Computed values

PBE gives B2 CoFe in Pm-3m (remark: doubtful) a density of states N(E) averaged over approximately E_F ± 0.4 eV of 0.641 states/eV per atom and a spin polarization P close to the Fermi level of -52.68 %.
PBEsol gives a Cd dopant on an In site (CdIn) in Ag3In2Sn in P4/mmm (1 in 8) a density of states N(E) averaged over approximately E_F ± 0.4 eV of 0.340 states/eV per atom.
LDA predicts that AgCuAs2S2 in Pmn2_1 has a density of states N(E) averaged over approximately E_F ± 0.4 eV of 0.103 states/eV per atom.
PBE predicts that a Cd dopant on a Mg site (CdMg) in MgHfB4 in Pmmm (1 in 4) has a density of states N(E) averaged over approximately E_F ± 0.4 eV of 0.198 states/eV per atom.
rev-vdW-DF2 gives Mo substituting for Nb in rock-salt NbC in Fm-3m (1 in 16) a density of states N(E) averaged over approximately E_F ± 0.4 eV of 0.379 states/eV per atom.
r²SCAN gives ReTcO6 in P4/mmm a density of states N(E) averaged over approximately E_F ± 0.4 eV of 0.244 states/eV per atom.
PBE predicts that NiSi2 in Fm-3m has a density of states N(E) averaged over approximately E_F ± 0.4 eV of 0.295 states/eV per atom.
rVV10 gives copper diselenide (CuSe2) in Pa-3 a density of states N(E) averaged over approximately E_F ± 0.4 eV of 0.564 states/eV per atom.
PBE gives Nb2AlC MAX phase in P6_3/mmc a density of states N(E) averaged over approximately E_F ± 0.4 eV of 0.385 states/eV per atom.
PBE gives GeSi3C3Sn in P3m1 a density of states N(E) averaged over approximately E_F ± 0.4 eV of 0.152 states/eV per atom.
PBEsol gives GST124 (GeSb2Te4) in R-3m a density of states N(E) averaged over approximately E_F ± 0.4 eV of 0.462 states/eV per atom.
optB86b-vdW gives a W dopant on a Hf site (WHf) (site 1 of 3) in Hf3P2 in Pnma (1 in 24) a density of states N(E) averaged over approximately E_F ± 0.4 eV of 0.461 states/eV per atom.
PBEsol predicts that a neutral Pd-on-Y antisite (PdY) in Y3Pd4 in R-3 (28-atom cell) has a density of states N(E) averaged over approximately E_F ± 0.4 eV of 0.475 states/eV per atom.
WC predicts that Pt2CuIn in P4/mmm has a density of states N(E) averaged over approximately E_F ± 0.4 eV of 0.282 states/eV per atom.
PBE predicts that a neutral In vacancy (next to 5 Au and 8 In) in AuIn2 in P4/nmm (24-atom cell) (remark: doubtful) has a density of states N(E) averaged over approximately E_F ± 0.4 eV of 0.393 states/eV per atom.
TPSS predicts that YRe2SiC in Cmcm has a density of states N(E) averaged over approximately E_F ± 0.4 eV of 0.479 states/eV per atom.